Simulation summary

1. ordered Ba0.5Sr0.5MnO3 (space group P-6m2): DFT (PBE) (remark: not the ground state) net moment 0.60 μB/atom
2. Ruddlesden-Popper distrontium stannate (space group I4/mmm), (100) biaxial strain, ε = +1%: DFT (PBEsol) lattice constant c 12.68 Å, density 5.678 g/cm³, mean distance to the nearest neighbour 2.150 Å, shortest distance from Sn to its first shell of neighbours 2.017 Å, longest distance from Sn to its first shell of neighbours 2.072 Å, strain normal to the (100) plane -0.520 %; vs measured: unstrained Sr2SnO4 (K2NiF4 type, I4/mmm): a = 4.052, c = 12.58 Å
3. SrNiC2O6 (space group R-3m): PBE+U energy of formation -2.12 eV/atom
4. L11 CuPt (space group R-3m), on the lattice of NiPt: DFT (PBEsol) mean distance to the nearest neighbour 2.601 Å, mean distance from the Cu site to its 12 nearest neighbours 2.639 Å
5. Li2ZnSnSe4 (space group I-4), (001) biaxial strain, ε = +2%: optB88-vdW mean electron mass 0.26 m_e
6. SbGa2AlN4 (space group Pm): DFT (PBEsol) density 5.751 g/cm³, mean distance to the nearest neighbour 1.945 Å, lattice constant a 5.485 Å, lattice constant b 3.177 Å, lattice constant c 5.721 Å, β of the conventional cell 94.43 °
7. Bi2FeAlO6 (space group R3), (0001) biaxial strain, ε = +0.75%: DFT (LDA) (remark: doubtful) hole mass (harmonic mean over directions) 5.262 m_e
8. MnPtF4 (space group I4/mcm): PBE+U lattice constant a 5.427 Å, lattice constant c 10.62 Å